crystal	symmetry	functional	remark	result
P2 Si3	Imma, no. 74	DFT (r2SCAN)	-	average volume per atom 22.5 A^3/atom
Ca1 Pt1 Sr1	Pnma, no. 62	DFT (r2SCAN)	-	average volume per atom 28.4 A^3/atom
In1 Sr1 Tl1	P6_3mc, no. 186	DFT (r2SCAN)	-	formation energy per atom -0.53 eV/atom
LuIr2B2	I4/mmm	DFT (PBEsol)	-	computed band-gap energy 0.00 eV
Ga2HTe2Cl	Cm	HSE06 with spin-orbit coupling	-	Rashba parameter at the conduction band minimum (HSE06) 0.76 eV Å; uniaxial spin fraction at the CB edge (HSE06) 97 %; overall single-axis fraction of the CBM spin texture (HSE06) 97 %; valley splitting energy at the top of the valence band with the HSE06 hybrid functional 0.000 meV; difference between the minimum direct gap and the fundamental gap (HSE06+SOC) 0.18 eV
Ag2 Ga1 La1 S4	I-42m, no. 121	hybrid DFT (HSE06)	-	total magnetic moment per atom 0.00 μ_B/atom
Ir3 Lu5	P6_3/mcm, no. 193	r²SCAN+rVV10	-	formation energy per atom -0.87 eV/atom
As2 Cs1 Ir2	I4/mmm, no. 139	DFT (PBEsol)	-	density ρ 9.52 g/cm^3; DOS at the Fermi level 0.27 per eV per atom
Cs2 O3 Ti1	Cmce, no. 64	hybrid DFT (HSE06)	-	computed min. direct gap 5.64 eV
Ba2 Pt1 Te1	R-3m, no. 166	r²SCAN+rVV10	without LO-TO splitting	top zone-centre optical mode 119 cm⁻¹
Cr1 S2 Tl1	R-3m, no. 166	hybrid DFT (HSE06)	-	computed band-gap energy 0.25 eV
Br4 Ca1 Ge1 La2	P-3m1, no. 164	hybrid DFT (HSE06)	-	computed band-gap energy 0.70 eV
Cu4 P2 Sr1	R-3m, no. 166	DFT (r2SCAN)	-	bulk modulus B0 97 GPa
Ti2CN	P4/mmm	PBEsol with the coupling to phonons	-	γ 4.33 mJ/(mol K²)
Al1 Cu1 Ge1 Se4	I-4, no. 82	r²SCAN+rVV10	-	formation energy per atom -0.56 eV/atom
Ca2 Cd1 In1	Fm-3m, no. 225	DFT (r2SCAN)	-	total magnetic moment per atom 0.00 μ_B/atom
Na2Ga2As2O7	P-3	r²SCAN+rVV10	-	average volume per atom 14.8 A^3/atom
KBiS2	R-3m	DFT-LDA	-	1/α at 30.4 nm (TDDFT) 49.2 nm; 1/α at 58.4 nm (TDDFT) 22.3 nm; reflectance at a wavelength of 30.4 nm from time-dependent density functional theory 0.23 %; reflectance at a wavelength of 58.4 nm from time-dependent density functional theory 2.1 %; optical penetration depth at 30.4 nm divided by that at 58.4 nm 2.2
In1 Sn7	P-43m, no. 215	DFT (r2SCAN)	-	total magnetic moment per atom 0.00 μ_B/atom
USnTe	P4/nmm	DFT (PBEsol)	-	formation energy per atom -0.37 eV/atom
Cd4 Na1 P3	R-3m, no. 166	rev-vdW-DF2	-	density ρ 5.18 g/cm^3; energy relative to competing phases 11 meV atom⁻¹
S4 Sb1 Ta2	P-3m1, no. 164	r²SCAN+rVV10	-	hyperbolic bandwidth 0.32 eV; CIELAB chroma C*ab 10; L* 60; CIE a* 9; b* (yellowness/blueness) -5; lowest of the three principal plasma energies 2.47 eV
Ca1 Cu2 O4 Sr1	Amm2, no. 38	r²SCAN, for the best-conducting or the mean polarisation	-	first plasmon energy Ep (best-conducting or mean polarisation) 2.79 eV
Ag1 La1 O1 Te1	P4/nmm, no. 129	DFT (r2SCAN)	-	total magnetic moment per atom 0.00 μ_B/atom